Computed values

gas-phase EI fragmentation SnHF2 + e⁻ → [SnHF]⁺ + F + 2e⁻ by ωB97M-V//ωB97X-D3(BJ) (remark: not checked against measurements) -> minimum energy thermochemically required for the reaction at 0 K 12.85 eV
amorphous SiO2 with 4.1 Si-CH3 per nm², surface C atom (bonded to 3 H, and to C of the adsorbate; 1.2 Å below the adsorbate-free surface's top heavy atom) beside reacted tBuCOOH (turned into C6H13O2 (with CH3 from the slab, on Si)), coverage 0.69 per nm² by PBEsol ΔSCF on r2SCAN+rVV10 geometries (remark: its lab check passed, but had no case like this; one small patch, and a learned potential made the glass; other products may be lower) -> C 1s core ionization energy (relative to the vacuum level of the surface with no adsorbate, calibrated using one experimental peak) 289.35 eV
AlSb (F-43m), Mg on Al's site, charge -1, no free-carrier scattering, 1e20 defects/cm³ by r2SCAN + T-matrix and Boltzmann transport (remark: this method missed its lab check on dopants that give free carriers; the defect's scattering is probably a little low) -> avg. phonon-defect relaxation rate 1/τ_def (f = 0.5 THz) 0.029 ns⁻¹, avg. phonon-defect relaxation rate 1/τ_def (f = 1 THz) 0.68 ns⁻¹, avg. phonon-defect relaxation rate 1/τ_def (f = 1.5 THz) 18 ns⁻¹, avg. phonon-defect relaxation rate 1/τ_def (f = 2 THz) 54 ns⁻¹, avg. phonon-defect relaxation rate 1/τ_def (f = 3 THz) 28 ns⁻¹
InGaZnO4 with an amorphous structure, Ga atom (bonded to 3 O and 1 H; to 4 O without the defect; 1.75 Å from the defect) at an O vacancy holding two H (charge +2; as one H on metal and a hydroxyl; the missing O was bonded to 2 Ga and 1 Zn; nearest metals Ga at 1.8 Å, Ga at 1.9 Å, Zn at 2.5 Å, Zn at 3.9 Å and Ga at 3.9 Å) by DFT-r2SCAN (remark: not checked against measurements; a learned potential made the glass; without the cell's charged background, about 0.2 eV higher per unit of positive charge; with the core hole its sign may differ) -> initial-state chemical shift of the Ga 1s binding energy from its mean in the defect-free film 0.69 eV, change in the atom's initial-state Ga 1s binding energy on introducing the defect 0.77 eV
interstitial F in the subsurface of Al-terminated θ-CuAl2(001), F coverage 5.5 atoms/nm² (4 per cell), most weakly bound atom at its most stable site 2.15–5 Å below the surface, the rest staying adsorbed by rev-vdW-DF2 -> maximum host-atom displacement induced by all F atoms in the cell 0.78 Å, F-induced host strain energy (supercell total for all F atoms) 1.40 eV
bare tungsten(110), reaction HfCl4 → HfCl3* + Cl* at a full inhibitor layer of 1-hexene (bound by BuCHCH2 → C6H11* + ½ H2; 3.4 per nm²), less one molecule per cell,, 1.48 nm² periodic slab model by optB88-vdW//r2SCAN+rVV10 (remark: not checked against measurements; the inhibitors move aside, over an unknown barrier) -> energy change of reaction from isolated reactants to adsorbed products -1.43 eV
initially bare MgO(100), after replacing 5.7 O per nm² by 2 Cl each, 1.41 nm² cell by r2SCAN+rVV10 (remark: a rebuilt layer, which a real surface needn't reach) -> pre-modification mean Bader charge, lifted surface Mg bonded to 4 added Cl 1.74 e, final mean Bader charge on lifted surface Mg with 4 bonds to added Cl 1.74 e, Mg–O bond length before modification, averaged over the intact back bonds of raised surface Mg bonded to 4 added Cl 2.098 Å, average post-modification Mg–O bond distance over the unbroken backbonds of lifted surface Mg coordinated to 4 added Cl 1.937 Å
Cl⁻ production by DEA to gas-phase BCl3(PH3) with BCl2(PH3) as the neutral fragment by CCSD(T)//ωB97X-D3(BJ) (remark: not checked against measurements) -> minimum energy thermochemically required for the reaction at 0 K 0.94 eV